Simulation summary

intermetallic Sr2Au3InGa4 (P-4m2) / r²SCAN / 450 nm reflectance 53 % / 550 nm reflectance 66 % / 633 nm reflectance 59 % / 650 nm reflectance 58 %
Li2Ni3RhO8 (lithium nickel rhodium oxide) (C2/m) / r2SCAN+U / number of 3d electrons per nickel atom in filled states 8.0 / centre of gravity of the occupied Ni 3d states with respect to the top of the valence band -4.07 eV / number of 4d electrons per rhodium atom in filled states 7.0 / centre of gravity of the occupied Rh 4d states with respect to the top of the valence band -3.30 eV / number of 2p electrons per oxygen atom in filled states 4.9 / centre of gravity of the occupied O 2p states with respect to the top of the valence band -3.95 eV
TlTiSbO4 (P21/m) / r2SCAN+rVV10 / hole eff. mass (7° from ab-plane normal) 2.1 m_0 / hole eff. mass (b direction) 2.6 m_0 / mh* (7° from a) 4.5 m_0
In6GeBr8 (R-3) / r2SCAN+rVV10 / Ge quadrupolar coupling magnitude 3.97 MHz / maximum germanium nuclear quadrupole resonance (NQR) frequency 0.661 MHz
Y2Mg3Ni2 (C2/m) / r²SCAN / 450 nm reflectance 58 % / 550 nm reflectance 53 % / 633 nm reflectance 60 % / 650 nm reflectance 61 %
FeNi2PtN (iron nickel platinum nitride) (P4/mmm) / r²SCAN / formation enthalpy -0.2 eV per atom
BiBrCl2 (Cm) / r2SCAN shifted to the HSE06 gap + SOC / photon energy at which the direct absorption coefficient reaches 1 μm⁻¹ 2.98 eV / theoretical E_onset − Eg 0.10 eV / photon energy at which the direct absorption coefficient reaches 10 μm⁻¹ 3.25 eV / direct optical absorption coefficient α at λ = 589 nm 0.00 per μm / photovoltaic efficiency limit of a 0.5 μm film from direct optical transitions 4.6 %
ZnSnSbP (I212121) / r2SCAN+rVV10 / elastic modulus c44 41.5 GPa / elastic modulus c55 40.6 GPa / elastic modulus c66 45.5 GPa
Tl3ThF7 (thallium thorium fluoride) (Cm) / HSE06 / theoretical electronic band gap 5.2 eV
La4Bi2Sb (I-42d) / r2SCAN+rVV10 / local magnetic moment on La 0.22 μ_B
LaIr3Si7 (lanthanum iridium silicide) (R-3c) / r²SCAN / modulus of rigidity (G) 128 GPa / modulus of elasticity 310 GPa / transverse contraction ratio 0.21 / ρ 8.75 g/cm³ / incompressibility K 180 GPa / universal elastic anisotropy (AU) 0.02
La2Th2S7 (Imm2) / r2SCAN shifted to the HSE06 gap / n (E ∥ a, λ = 589 nm) 2.97 / nb(589 nm) 2.93 / refractive index along the c axis at 589 nm 2.95
AuCu3-type TmTl3 / r²SCAN / Bader partial charge averaged over Tm sites 1.49 e / Bader partial charge averaged over Tl sites -0.50 e
CeU2O7 (C2/m) / r2SCAN+U / conduction-band effective mass 11.00 m_0
intermetallic La4MgRu2 (P1) / r²SCAN / resistivity–mean free path product along the worst axis 61.6 ×10⁻¹⁶ Ω m²
KNaMnI4 (potassium sodium manganese iodide) (P21/m) / r2SCAN+U+rVV10 / magnetic moment per atom 0.0 Bohr magnetons per atom
Ca2GaRuO6 (calcium gallium ruthenium oxide) (P21/c) / r²SCAN / splitting between the top valence band and the next same-spin band 0.17 eV
intermetallic Nb5Ga (Cmmm) / r²SCAN / electric field gradient Vzz at Ga -1.79 ×10²¹ V/m² / Ga-site field-gradient asymmetry parameter 0.87 / Ga quadrupolar coupling magnitude 7.42 MHz / maximum gallium nuclear quadrupole resonance (NQR) frequency 4.15 MHz
sodium monophosphide (P212121) / HSE06 / theoretical minimum direct energy gap 1.59 eV / theoretical Eg^SOC 1.54 eV
copper metaphosphate (C2/c) / r²SCAN / modulus of rigidity (G) 32.2 GPa / modulus of elasticity 81.4 GPa / transverse contraction ratio 0.26 / ρ 3.42 g/cm³ / incompressibility K 47.8 GPa / universal elastic anisotropy (AU) 2.1
intermetallic HfAu4Zn3 (P4/mmm) / r²SCAN / absorption cross section per unit volume of a small sphere in water from 400 to 700 nm 18 μm²/μm³ / absorption cross section per unit volume of a small sphere in water from 700 to 1350 nm 4.6 μm²/μm³
intermetallic CrPd14Sn (P4/mmm) / r²SCAN / modulus of the Cr atomic spin moment with SO coupling 3.36 μ_B / net spin magnetisation including spin-orbit coupling 2.97 μB per formula unit
Ca2MgSbN (P4/mmm) / r²SCAN / electric field gradient Vzz at Ca -7.27 ×10²¹ V/m² / Ca-site field-gradient asymmetry parameter 0.11 / Ca quadrupolar coupling magnitude 7.17 MHz / maximum calcium nuclear quadrupole resonance (NQR) frequency 1.53 MHz / electric field gradient Vzz at Mg -4.97 ×10²¹ V/m² / Mg-site field-gradient asymmetry parameter 0.00
C7H10N2O2 (P-1) / HSE06 / theoretical minimum direct energy gap 4.65 eV / theoretical Eg^SOC 4.62 eV
AgUNbO6 (silver uranium niobium oxide) (P-31c) / r²SCAN / Nb quadrupolar coupling magnitude 34.4 MHz / maximum niobium nuclear quadrupole resonance (NQR) frequency 5.73 MHz / electric field gradient Vzz at O -1.94 ×10²¹ V/m² / O-site field-gradient asymmetry parameter 0.72 / O quadrupolar coupling magnitude 1.20 MHz / maximum oxygen nuclear quadrupole resonance (NQR) frequency 0.333 MHz
InVO2(SeO3)2 (Pm) / r²SCAN / non-SOC r2SCAN band gap 2.18 eV
BaPb5S6 (barium lead sulfide) (C2/m) / r2SCAN+rVV10 shifted to the HSE06 gap / zero-frequency electronic refractive index 3.25 / optical dielectric constant 10.6 / real refractive index (589 nm) 4.03 / long-wavelength birefringence 0.030 / birefringence (λ = 589 nm) 0.133 / photon energy at which the direct absorption coefficient reaches 1 μm⁻¹ 1.81 eV
EuPd2Si2 (europium palladium silicide) (I4/mmm) / r²SCAN / reflection dip wavelength λ_dip 420 nm / reflectance at the dip 29 %
stillwellite-type BaBAsO5 / r²SCAN / Bader volume averaged over Ba sites 23.7 Å³ / Bader volume averaged over B sites 1.2 Å³ / Bader volume averaged over As sites 7.9 Å³ / Bader volume averaged over O sites 15.5 Å³
α-TiPt / r²SCAN / ρ 13 g/cm³
BaRuInP (barium ruthenium indium phosphide) (P4/nmm) / r2SCAN+rVV10 / interband part of Im ε(ω) at a photon energy of 0.5 eV 22 / interband part of Im ε(ω) at a photon energy of 0.75 eV 32 / interband part of Im ε(ω) at a photon energy of 1 eV 23 / interband part of Im ε(ω) at a photon energy of 1.25 eV 18 / interband part of Im ε(ω) at a photon energy of 1.5 eV 15 / interband part of Im ε(ω) at a photon energy of 2 eV 8.9
Nb2MoRu5B2 (niobium molybdenum ruthenium boride) (P4/mbm) / r²SCAN / resistivity–mean free path product along the worst axis 125 ×10⁻¹⁶ Ω m²